Al₂SbAs in #156 was studied in PBEsol, where its lattice constant a equals 4.176 Å, its unit-cell parameter c equals 6.889 Å, its mass density equals 4.000 g/cm^3, its mean nearest-neighbour distance equals 2.520 Å and its Sb–neighbour distance averaged over the 4 closest atoms equals 2.627 Å.
Within PBEsol, spinel GeSi₂N₄ is found to have a lattice constant a of 7.896 Å, a mass density of 4.988 g/cm^3, a mean nearest-neighbour distance of 1.872 Å and a Ge–neighbour distance averaged over the 4 closest atoms of 1.866 Å.
Within HSE06@PBE, the (111) face of strontium hydride SrH₂ in #225 (t_film = 10.2 Å) is found to have a computed energy band gap of 2.60 eV.
The (100) face of zirconium titanium nitride ZrTiN in #31 (t_film = 7.9 Å) was studied in r²SCAN, where its computed energy band gap equals 0.00 eV.
A rhenium dopant on a molybdenum site in a sheet of molybdenum sulfide MoS₂ (1 in every 12 substituted) was studied in WC, where its workfunction equals 4.22 eV.
A neutral arsenic vacancy defect (next to 4 In) in In₅GaP₄As₂ in #1 (supercell of 24 atoms) was studied in PBEsol, where its mean outward displacement of first-shell atoms from the defect site equals -0.191 Å and its max. displacement of host atoms equals 0.502 Å.
Within r2SCAN+rVV10, Yb₂SeS in #123 (remark: doubtful: it includes the strain energy of another functional's geometry) is found to have a ΔH_mix relative to YbSe (Fm3̄m) and YbS (Fm3̄m) of 19.09 meV/atom.
Within PBE+D3(BJ), the (001) surface of rock-salt BaS in Fm-3m (19.3 Å film) is found to have an electron affinity of 2.19 eV. Experiment gives BaS (cubic, Fm-3m) an electron affinity of 0.84 eV (800 K).